Crystal & Space group & Case & Method & Remark & Result \\
\hline
gaseous Bi(OtBu)⁻ & - & doublet, anion of: (tert-butoxo)bismuth & ωB97X-D3(BJ) & - & bismuth–oxygen distance 2.164 Å \\
amorphous Al₂O₃ with a surface fluorine density of 7.2 nm⁻² & - & Cl atom (bonded to Si, and to Al of the surface) of intact adsorbed SiMe3Cl, coverage 0.90 per nm² & r2SCAN+rVV10 & one small patch, and a learned potential made the glass; the surface is metastable, as it has a lower form & Cl-Si bond distance 2.18 Å; Cl–Al bond length to the surface 2.46 Å; vertical offset Δz from the highest non-H atom of the pre-adsorption surface 0.6 Å \\
β-N₄Si₃ & P6₃/m, #176 & silicon interstitial, net spin 0 μB at charge 0 and 1 μB at charge -1 & HSE06 + one-dimensional multiphonon theory & the spin is unsure; a lower electronic state was found; one vibration describes it poorly; from an extrapolated curve; near or past the s-wave limit, so it only shows fast capture; depends on where the coupling is taken; such values missed their lab check badly, and real capture can be far faster & direct NMP electron capture cross section, 300 K, charge state 0 3.3e-13 cm²; direct NMP electron capture cross section, 150 K, charge state 0 4.4e-13 cm²; direct NMP electron capture cross section, 450 K, charge state 0 2.8e-13 cm²; electron trapping coefficient at 300 K via direct multiphonon emission, trap charge state 0 prior to capture 4.6e-06 cm³/s; activation energy of the electron capture cross-section near 300 K, charge state 0 -0.01 eV \\
wz-AlN:Ca,Zr with 8.33% Ca and 8.33% Zr as percentages of all cation sites & - & (0001) film at -3% biaxial strain, one quasi-random Al40Ca4Zr4N48 cell & DFT (LDA) & the same calculation in r2SCAN+rVV10 missed its lab check & k_t² 4.0 % \\
missing O atom with 2 H atoms added, near the boundary of monoclinic HfO₂(001) on amorphous SiO₂ & - & 1.5 Å into the monoclinic HfO2 from interface 1 & hybrid DFT (HSE06) & one site in one model; shallow levels aren't counted; the passivant doesn't stay bonded at the defect; includes a wider rearrangement of the stack; its depth differs with its charge & favoured charge state with the Fermi level at the valence band edge of monoclinic HfO₂ 4 e; thermodynamically stable charge q with E_F at E_C of monoclinic HfO₂ -2 e \\
distorted form of the adsorbate-free c-TaN(100) surface & - & Cl atom (bonded to Si, and to Ta of the surface) of intact adsorbed SiMe3Cl, coverage 0.65 per nm² & r2SCAN+rVV10 & the thin slab distorts; the surface is metastable, as it has a lower form; at best metastable, as a reacted form is lower & Cl-Si bond distance 2.13 Å; Cl–Ta bond length to the surface 2.73 Å; vertical offset Δz from the highest non-H atom of the pre-adsorption surface 2.1 Å \\
gas-phase formation of MoH(O)₂Br and SiBr(CH₃)₃ from MoO₂Br₂ and SiH(CH₃)₃ via ligand exchange & - & - & transition-state theory with Eckart tunneling on PW6B95-D3(BJ)//ωB97X-D3(BJ) & not checked against measurements & log₁₀ of the rate coefficient in cm³ molecule⁻¹ s⁻¹ at 100 °C in the high-pressure limit -25.9; log₁₀ of the rate coefficient in cm³ molecule⁻¹ s⁻¹ at 200 °C in the high-pressure limit -23.6; log₁₀ of the rate coefficient in cm³ molecule⁻¹ s⁻¹ at 300 °C in the high-pressure limit -22.1; log₁₀ of the rate coefficient in cm³ molecule⁻¹ s⁻¹ at 400 °C in the high-pressure limit -21.0 \\
Al₃Nb & I4/mmm, #139 & cobalt replacing aluminum, the 2b Al site, D022 structure & DFT (PBEsol) & - & μ_Co of the defect atom (local, > 0 if aligned with the cell moment) 1.52 μB \\
a free-standing (101) film of 8 cation layers cut from polar orthorhombic (Pca21) ZrO2 & - & polar axis c, with 1 × (O replaced by NH) on each face per 37 Å² cell & r2SCAN+rVV10 & not checked against measurements; it may have no barrier to the lower form; only metastable & mean distance from NH to its 2 neighboring cations at the surface with negative polarization charge 2.12 Å; mean Bader charge of μ_2-NH on the face at the negative end of the polarization -1.15 e; average bond length d_avg of O coordinated to 2 metal atoms at the surface with negative polarization charge 1.97 Å; mean Bader charge q_B of oxygen with 2 cation neighbours at the negatively polarised face -1.25 e; average bond length d_avg of O coordinated to 3 metal atoms at the surface with negative polarization charge 2.14 Å; mean Bader charge q_B of oxygen with 3 cation neighbours at the negatively polarised face -1.32 e \\
GaAs (F-43m) at a substitutional Ge doping level of 8.1×10²⁰ cm⁻³ (As-site dopant fraction x = 3.7%) & - & periodic array of neutral dopants, at the undoped r2SCAN lattice, no spin-orbit coupling & TASK on r2SCAN geometries & not checked against measurements & distance of the Fermi level below the top of the valence band when as many holes are added to the undoped host's rigid bands 0.263 eV; rigid-band DOS at E_F of the host at the same p-type carrier concentration 4.9e+21 per eV per cm³ \\
reaction of H₃O⁺(aq) with the SiO₂ model cluster Si(OH)₂F-OSi(OH)₃ that hydrolyzes the Si–O bond & - & 3 further explicit waters, etchant at 1 mol/L, associative path & DLPNO-CCSD(T)/CBS//B3LYP-D4 plus ωB97M-V/SMD solvation & this method missed its lab check; in ωB97M-V/SMD it lies below a neighboring minimum, so is no barrier from that side; probably too high, as the hydronium must stay beside the bond & Gibbs energy ΔG of transition state 2 (transfer of hydrogen) relative to the infinitely separated reactants at 25 °C 81.2 kJ mol⁻¹; ΔG(TS3, H transfer) vs. separated reactants at 25 °C 91.0 kJ mol⁻¹; Gibbs free energy of the fourth transition state (Si-O bond cleavage) relative to the separated reactants at 25 °C 83.7 kJ mol⁻¹ \\
bcc Mo & - & manganese-vacancy complex (Mn_Mo–V_Mo), in the lowest form on its migration path & DFT (PBEsol) & - & solute local moment 2.0 μB; defect-induced change in total magnetic moment 1.8 μB \\